Within DFT-PBE, a sheet of Bi3P4 is found to have a work function φ of 5.49 eV.
Mn3Co (P4/mmm) was studied in PET-OMat-S (machine-learned potential), where its VRH shear modulus G equals 60.86 GPa, its isotropic Young's modulus in the Voigt–Reuss–Hill (VRH) scheme equals 159.1 GPa, its elastic constant C11 equals 268.8 GPa, its elastic constant C12 equals 55.15 GPa, its elastic constant C13 equals 114.5 GPa and its elastic constant C33 equals 151.5 GPa.
Cs1 O1 (Immm) was studied in HSE06@PBE, where its calculated band-gap energy equals 3.41 eV.
Ge1 Hf2 O8 W1 (P2) was studied in revTPSS (remark: doubtful: it includes the strain energy of another functional's geometry), where its formation energy equals -2.53 eV per atom.